First-principles data

formula; case; functional; remark; result
S at the Σ9 (221)[1-10] symmetric tilt grain boundary in fcc Cu; one solute atom per 0.77 nm²; r²SCAN; only its sign was checked against measurements; "Rice-Wang change in cleavage work per impurity atom (negative when embrittling), impurity left in place on cleavage -1.47 eV; W_sep(segregated) − W_sep(clean), as-cleaved solute position -0.31 J m⁻²"
Fe at the Σ5 (310)[001] symmetric tilt grain boundary in bcc Mo; one solute atom per 0.78 nm²; PBEsol; only its sign in r2SCAN was checked against measurements; Rice-Wang ΔW_sep per solute, most favorable free-surface site on either side of the fracture (< 0 embrittling) -0.42 eV